When Tm5Mg2S8 (space group #139) is calculated with r²SCAN, the lowest plasma energy ħω_p over all polarisations is 4.05 eV, the intermediate-to-maximum principal plasma frequency ratio is 1, the solar absorption efficiency of a flat surface is 50 %, the visible light transmittance of a film 200 nm thick is 17 %, the quasi-static Q_LSPR (−ε1/ε2) at 555 nm is 0.00 and the R(555 nm) is 5 %.

When La6Mg2P3S4 (space group #166) is calculated with r²SCAN+rVV10, the lowest plasma energy ħω_p over all polarisations is 0.97 eV, the intermediate-to-maximum principal plasma frequency ratio is 1, the solar absorption efficiency of a flat surface is 52 %, the visible light transmittance of a film 200 nm thick is 6 %, the quasi-static Q_LSPR (−ε1/ε2) at 555 nm is 0.00 and the R(555 nm) is 13 %.

When Ca2Th3P4 (space group #166) is calculated with r²SCAN, the lowest plasma energy ħω_p over all polarisations is 1.54 eV, the intermediate-to-maximum principal plasma frequency ratio is 1, the solar absorption efficiency of a flat surface is 56 %, the visible light transmittance of a film 200 nm thick is 1 %, the quasi-static Q_LSPR (−ε1/ε2) at 555 nm is 0.00 and the R(555 nm) is 25 %.

We ran PBEsol on MgCuSn (space group #216) (wavelength: 800, thickness: 10) and found that its lowest plasma energy ħω_p over all polarisations is 7.04 eV, its intermediate-to-maximum principal plasma frequency ratio is 1, its optical transmission window width above the lowest-energy plasmon is 0.00 eV, its R(800 nm) is 85 %, its quasi-static Q_LSPR (−ε1/ε2) at 800 nm is 3.20 and its L* value is 68.

When Ba4RuSi (space group #129) (wavelength: 633, thickness: 10) is calculated with r²SCAN, the lowest plasma energy ħω_p over all polarisations is 0.29 eV, the intermediate-to-maximum principal plasma frequency ratio is 1, the R(633 nm) is 47 %, the quasi-static Q_LSPR (−ε1/ε2) at 633 nm is 0.24, the L* value is 72 and the red–green coordinate a* is 1.

When Rb4K2O (space group I4/mmm) is calculated with r²SCAN, the lowest plasma energy ħω_p over all polarisations is 2.43 eV, the intermediate-to-maximum principal plasma frequency ratio is 1, the solar absorption efficiency of a flat surface is 32 %, the visible light transmittance of a film 10 nm thick is 93 %, the quasi-static Q_LSPR (−ε1/ε2) at 633 nm is 2.39 and the R(633 nm) is 69 %.

When CsCu3SeS2 (space group #131) is calculated with r²SCAN, the lowest plasma energy ħω_p over all polarisations is 2.57 eV, the intermediate-to-maximum principal plasma frequency ratio is 0.91, the solar absorption efficiency of a flat surface is 61 %, the visible light transmittance of a film 200 nm thick is 15 %, the quasi-static Q_LSPR (−ε1/ε2) at 555 nm is 0.00 and the R(555 nm) is 6 %.

We ran r²SCAN on ScNiC2 (space group #129) (wavelength: 633, thickness: 10) and found that its lowest plasma energy ħω_p over all polarisations is 3.93 eV, its intermediate-to-maximum principal plasma frequency ratio is 0.99, its R(633 nm) is 49 %, its quasi-static Q_LSPR (−ε1/ε2) at 633 nm is 0.05, its L* value is 73 and its red–green coordinate a* is 2.

When Na2Li4GeSbS2 (space group #119) is calculated with r²SCAN, the lowest plasma energy ħω_p over all polarisations is 0.30 eV, the intermediate-to-maximum principal plasma frequency ratio is 1, the solar absorption efficiency of a flat surface is 45 %, the visible light transmittance of a film 10 nm thick is 77 %, the quasi-static Q_LSPR (−ε1/ε2) at 633 nm is 1.10 and the R(633 nm) is 58 %.

When Ca2Te5Cl2 (space group #63) is calculated with r²SCAN, the lowest plasma energy ħω_p over all polarisations is 0.02 eV, the intermediate-to-maximum principal plasma frequency ratio is 0.99, the solar absorption efficiency of a flat surface is 34 %, the visible light transmittance of a film 10 nm thick is 74 %, the quasi-static Q_LSPR (−ε1/ε2) at 633 nm is 4.80 and the R(633 nm) is 68 %.

When CuMg2Se6 (space group #58) (wavelength: 555, thickness: 200) is calculated with r²SCAN+rVV10, the lowest plasma energy ħω_p over all polarisations is 1.90 eV, the intermediate-to-maximum principal plasma frequency ratio is 0.91, the R(555 nm) is 24 %, the quasi-static Q_LSPR (−ε1/ε2) at 555 nm is 0.00, the L* value is 56 and the red–green coordinate a* is 3.

When K5TaO4 (space group P4/nbm) is calculated with r²SCAN, the lowest plasma energy ħω_p over all polarisations is 0.59 eV, the intermediate-to-maximum principal plasma frequency ratio is 1, the solar absorption efficiency of a flat surface is 56 %, the visible light transmittance of a film 10 nm thick is 89 %, the quasi-static Q_LSPR (−ε1/ε2) at 633 nm is 0.20 and the R(633 nm) is 29 %.

We ran r²SCAN on ZnScSe (space group #129) and found that its lowest plasma energy ħω_p over all polarisations is 4.28 eV, its intermediate-to-maximum principal plasma frequency ratio is 1, its solar absorption efficiency of a flat surface is 44 %, its visible light transmittance of a film 10 nm thick is 55 %, its quasi-static Q_LSPR (−ε1/ε2) at 633 nm is 0.16 and its R(633 nm) is 39 %.

When NaSr2Ta3O9 (space group P-3c1) is calculated with r²SCAN, the lowest plasma energy ħω_p over all polarisations is 3.84 eV, the intermediate-to-maximum principal plasma frequency ratio is 1, the solar absorption efficiency of a flat surface is 39 %, the visible light transmittance of a film 10 nm thick is 97 %, the quasi-static Q_LSPR (−ε1/ε2) at 633 nm is 3.05 and the R(633 nm) is 73 %.

When Sr2IrO4 (space group #142) is calculated with r²SCAN, the lowest plasma energy ħω_p over all polarisations is 0.19 eV, the intermediate-to-maximum principal plasma frequency ratio is 1, the solar absorption efficiency of a flat surface is 74 %, the visible light transmittance of a film 10 nm thick is 70 %, the quasi-static Q_LSPR (−ε1/ε2) at 633 nm is 0.00 and the R(633 nm) is 18 %.

We ran r²SCAN+rVV10 on K3BaBi4O12 (space group #229) and found that its lowest plasma energy ħω_p over all polarisations is 3.16 eV, its intermediate-to-maximum principal plasma frequency ratio is 1, its solar absorption efficiency of a flat surface is 73 %, its visible light transmittance of a film 200 nm thick is 9 %, its quasi-static Q_LSPR (−ε1/ε2) at 555 nm is 0.00 and its R(555 nm) is 11 %.

When Ba5Bi6O18 (space group #12) is calculated with r²SCAN, the lowest plasma energy ħω_p over all polarisations is 2.61 eV, the intermediate-to-maximum principal plasma frequency ratio is 0.98, the solar absorption efficiency of a flat surface is 55 %, the visible light transmittance of a film 10 nm thick is 88 %, the quasi-static Q_LSPR (−ε1/ε2) at 633 nm is 0.00 and the R(633 nm) is 2 %.

We ran r²SCAN on Cs4Cu10Au5 (space group #85) (wavelength: 633, thickness: 10) and found that its lowest plasma energy ħω_p over all polarisations is 0.06 eV, its intermediate-to-maximum principal plasma frequency ratio is 1, its R(633 nm) is 45 %, its quasi-static Q_LSPR (−ε1/ε2) at 633 nm is 0.51, its L* value is 65 and its red–green coordinate a* is 8.

When Rb2HfTe2F (space group #164) is calculated with r²SCAN+rVV10, the lowest plasma energy ħω_p over all polarisations is 0.40 eV, the intermediate-to-maximum principal plasma frequency ratio is 1, the solar absorption efficiency of a flat surface is 71 %, the visible light transmittance of a film 200 nm thick is 3 %, the quasi-static Q_LSPR (−ε1/ε2) at 555 nm is 0.00 and the R(555 nm) is 21 %.

When Rb3C6F2 (space group P-3m1) is calculated with r²SCAN, the lowest plasma energy ħω_p over all polarisations is 0.59 eV, the intermediate-to-maximum principal plasma frequency ratio is 1, the solar absorption efficiency of a flat surface is 52 %, the visible light transmittance of a film 10 nm thick is 97 %, the quasi-static Q_LSPR (−ε1/ε2) at 633 nm is 0.98 and the R(633 nm) is 56 %.

When CoFe3Al8N12 (space group #156) (wavelength: 555, thickness: 200) is calculated with r²SCAN, the lowest plasma energy ħω_p over all polarisations is 0.00 eV, the intermediate-to-maximum principal plasma frequency ratio is 0.94, the R(555 nm) is 26 %, the quasi-static Q_LSPR (−ε1/ε2) at 555 nm is 0.00, the L* value is 58 and the red–green coordinate a* is 2.

When Ti8O5N3F8 (space group #123) (wavelength: 555, thickness: 200) is calculated with PBEsol, the lowest plasma energy ħω_p over all polarisations is 2.82 eV, the intermediate-to-maximum principal plasma frequency ratio is 1, the optical transmission window width above the lowest-energy plasmon is 0.00 eV, the R(555 nm) is 12 %, the quasi-static Q_LSPR (−ε1/ε2) at 555 nm is 0.00 and the L* value is 42.

We ran r²SCAN on 1T-TaSe2 (space group P-3m1) (wavelength: 633, thickness: 10) and found that its lowest plasma energy ħω_p over all polarisations is 3.09 eV, its intermediate-to-maximum principal plasma frequency ratio is 1, its R(633 nm) is 50 %, its quasi-static Q_LSPR (−ε1/ε2) at 633 nm is 0.34, its L* value is 70 and its red–green coordinate a* is 4.

We ran r²SCAN on Li5MgHf18N24 (space group Cmmm) and found that its lowest plasma energy ħω_p over all polarisations is 3.62 eV, its intermediate-to-maximum principal plasma frequency ratio is 0.97, its solar absorption efficiency of a flat surface is 45 %, its visible light transmittance of a film 10 nm thick is 89 %, its quasi-static Q_LSPR (−ε1/ε2) at 633 nm is 0.00 and its R(633 nm) is 44 %.